Calculated properties

fluorine-terminated m-ZrO2(-111) with a F surface density of 18.0 nm⁻², reaction Zr* + 4 F* + HCOOH(g) → Zr vacancy + ZrF3(HCOO)(g) + HF(g) at a top Zr atom (originally bonded to 6 F; already out on the surface, 6.4 Å from its lattice site), rebuilt surface geometry, in-plane cell area 1.33 nm² by RPBE//r2SCAN+rVV10 (remark: r2SCAN+rVV10 missed its lab check on which materials etch; the surface has many rebuilt forms, and lower ones may exist; the surface is metastable, as it has a lower form) -> overall reaction energy per atom removed 1.34 eV
α-AlF3(01-12) with one added AlF3 unit, reaction Al* + 3 F* + 3 Hdmae(g) → Al(dmae)3(g) + 3 HF(g) (dmae = 2-dimethylaminoethoxide) at the added Al atom (originally bonded to 5 F), 1.92 nm² cell by RPBE//r2SCAN+rVV10 (remark: r2SCAN+rVV10 missed its lab check on which materials etch) -> overall reaction energy per atom removed 2.77 eV